Computed values

CH3C(C)CHC(C)CH3* → CH3C(C)CH* + CH3CC* on Ru(0001) precovered with 9.8 O atoms/nm², in-plane cell area 1.02 nm² / RPBE//rev-vdW-DF2 (remark: the barrier may be too high, as the path starts above the reactants' lowest state) / transition-state energy relative to the adsorbed reactant: 2.98 eV / reverse Ea relative to isolated adsorbed products: 1.51 eV / transition-state destabilisation relative to the clean surface, both energies referenced to the gas (positive = less stable): 2.88 eV
*MoO2Cl2 → *MoOCl2 + *O on CH3*-precovered Mo(110), 7.1 CH3* nm⁻², in-plane cell area 1.12 nm² / RPBE//rev-vdW-DF2 (remark: the saddle has no imaginary mode on a rigid slab) / transition-state energy relative to the adsorbed reactant: 0.01 eV / transition-state energy referenced to the vapour-phase reactant: -0.11 eV / transition-state destabilisation relative to the clean surface, both energies referenced to the gas (positive = less stable): 2.70 eV
dissociation of adsorbed N2H4 into 2 adsorbed NH2 on Rh(111) at a Cl precoverage of 6.0 nm⁻², in-plane cell area 1.01 nm² / optB88-vdW//rev-vdW-DF2 (remark: the same calculation in rev-vdW-DF2 missed its lab check on clean surfaces' barriers; the barrier may be too low, as DFT didn't follow the whole path) / transition-state energy relative to the adsorbed reactant: 0.77 eV / reverse Ea relative to isolated adsorbed products: 1.37 eV / transition-state destabilisation relative to the clean surface, both energies referenced to the gas (positive = less stable): 0.13 eV